Computed values

r²SCAN predicts that PdCr2Se4 (space group Fd-3m) has an unscreened free-electron (Drude) plasma energy of 2.73 eV, a lowest plasmon energy ħω_pl of 18.92 eV, an α$_{s}$ (opaque sample) of 59 %, a visible light transmittance of a 10 nm film of 43 % and a ⟨ε$_{2}$^inter⟩ (800–2500 nm) of 15.
r²SCAN predicts that Al$_{2}$CHf$_{3}$Ni (space group Fd$\bar{3}$m) has a mean Bader atomic volume of hafnium of 14.5 Å³, a mean Bader atomic volume of nickel of 23.0 Å³, a mean Bader atomic volume of aluminum of 13.3 Å³ and a mean Bader atomic volume of carbon of 14.1 Å³.
r²SCAN predicts that Al$_{4}$Au$_{2}$GeLa (space group P4/nmm) has a ⟨ε$_{2}$^inter⟩ (800–2500 nm) of 30.
r2SCAN+U+rVV10 gives CsNaFe2Br8 (space group P-1) an electron occupation of the 5p subshell per cesium atom of 6.0, a centroid of the occupied Cs 5p PDOS (E$_{VBM}$ = 0) of -6.71 eV, an electron occupation of the 3d subshell per iron atom of 5.9, a centroid of the occupied Fe 3d PDOS (E$_{VBM}$ = 0) of -5.43 eV, an electron occupation of the 4p subshell per bromine atom of 5.5 and a centroid of the occupied Br 4p PDOS (E$_{VBM}$ = 0) of -1.36 eV.